According to r²SCAN, Y3AsSe2 [Immm] has a band centre from the Fermi level (filled shells, Se 4p) of -5.13 eV. At the r²SCAN level, YBa3Sb2O9 [P-3m1] shows an interband ε2 (3 eV) of 0.39 and an interband ε2 (5 eV) of 0.65. According to r²SCAN, the 193Ir Mössbauer spectrum of Sc8RuIr2 [C2/m] has an isomer shift against Ir metal (Ir) of 2.12 mm/s. At the r2SCAN+U level, VMgSrF6 [P-31c] shows an other spins edge below the valence band top of 5.22 eV and an other spins edge above the conduction band bottom of 0.23 eV.